Calculated properties

Q: What does r²SCAN give for Zn4S2SeTe (space group P3m1) (P3m1-ordered, unlike-pair fraction 20%)?
A: The computed band gap E_g is 0.8 eV.